First-principles data

[r2SCAN+rVV10//rev-vdW-DF2] bond cleavage in SiF4* forming SiF3* + F* on Si-terminated tetragonal MoSi2(112) after preadsorption of 14.5 F atoms nm⁻², A = 1.24 nm² (remark: the same calculation in rev-vdW-DF2 missed its lab check on clean surfaces' barriers; the layer has a lower arrangement that the search missed; the surface itself rearranges; counts from the reactant's rearranged layer; the top may be too high, as its layer is in a higher form than the reactant's; may include a further rebuilding of the surface; only an estimate, as no saddle converged): transition-state level on the energy profile, with the gas-phase reactant as zero = 2.71 eV, ETS(covered) − ETS(clean), both relative to the gas phase = 2.06 eV
[optB88-vdW//rev-vdW-DF2] H2O* → OH* + H* on Mo(110) already carrying 10.7 × 10¹⁴ O adatoms/cm², A = 1.12 nm² (remark: the same calculation in rev-vdW-DF2 missed its lab check on clean surfaces' barriers; the layer has a lower arrangement that the search missed; counts from the reactant's rearranged layer; any barrier to entering the layer is left out): transition-state level on the energy profile, with the gas-phase reactant as zero = 0.01 eV
[optB88-vdW//rev-vdW-DF2] ligand dissociation step AlH2(Me-amd)(ad) → AlH2(ad) + Me-amd(ad) on iridium (111), Me-amd: N,N'-dimethylacetamidinate (remark: the same calculation in rev-vdW-DF2 missed its lab check): transition-state level on the energy profile, with the gas-phase reactant as zero = -3.38 eV
[optB88-vdW//rev-vdW-DF2] decomposition of surface-bound O2 to 2 surface-bound oxygen atoms on Ru(10-15) already carrying 8.9 O per nm², A = 1.35 nm² (remark: the same calculation in rev-vdW-DF2 missed its lab check on clean surfaces' barriers; the layer rearranges into a higher form than its reference, and a lower one may exist; the search may have missed a lower arrangement of the layer; any barrier to entering the layer is left out): transition-state level on the energy profile, with the gas-phase reactant as zero = -1.36 eV
[optB88-vdW//rev-vdW-DF2] SiI4_ads → SiI3_ads + I_ads on silicon-terminated NiSi2(111) (remark: the same calculation in rev-vdW-DF2 missed its lab check): transition-state level on the energy profile, with the gas-phase reactant as zero = -1.06 eV
[r2SCAN+rVV10//rev-vdW-DF2] H atom transfer from adsorbed SiH3Br to the Si-terminated C54-TiSi2(111) surface, leaving SiH2Br* (remark: the same calculation in rev-vdW-DF2 missed its lab check; the saddle is mainly another motion than the bond's breaking): transition-state level on the energy profile, with the gas-phase reactant as zero = -0.27 eV
[RPBE//rev-vdW-DF2] HCOOH* → HCOO* + H* on Rh(111) already carrying 6.0 × 10¹⁴ Cl adatoms/cm², A = 1.01 nm² (remark: any barrier to entering the layer is left out): transition-state level on the energy profile, with the gas-phase reactant as zero = 0.77 eV
[RPBE//rev-vdW-DF2] reaction H2* → 2 H* on Al/Sc-terminated Al3Sc(111) precovered with 13.8 N per nm², A = 1.16 nm² (remark: the surface itself rearranges; counts from the reactant's rearranged layer; the layer is metastable): transition-state level on the energy profile, with the gas-phase reactant as zero = 0.99 eV